La4CoCl5 (#12) was studied in HSE, where its calculated largest spacing between adjacent energy levels near the Fermi level equals 0.579 eV and its calculated energy separation between the highest filled and lowest empty states equals 0.579 eV.
Within HSE, a Nb-for-Ta substitution (NbTa) in KNaLaTaO5 (#129) (1 in 4) is found to have a calculated largest spacing between adjacent energy levels near the Fermi level of 5.146 eV and a calculated energy separation between the highest filled and lowest empty states of 5.146 eV.